Calculated properties

Crystal; Symmetry; System; Method; Result
monoclinic V3AlO9; C2/c; Mg_Al center; HSE; "transition level above valence band (+1/-1) 0.79 eV; transition level below conduction band (+1/-1) 3.11 eV"
X1-Y2SiO5; -; V_O center, 4e site (0.29, 0.07, 0.34); r²SCAN with HSE06 band edges; "transition level above valence band (+2/0) 3.63 eV; transition level below conduction band (+2/0) 2.89 eV; transition level above valence band (0/-1) 5.86 eV; transition level below conduction band (0/-1) 0.66 eV; transition level above valence band (-1/-2) 6.12 eV; transition level below conduction band (-1/-2) 0.40 eV"